Calculated properties

Task: estimate the GGA-PBEsol result for SrMgAgAuZn [C2].
Answer: mean distance from Au to its 5 nearest neighbours 2.764 Å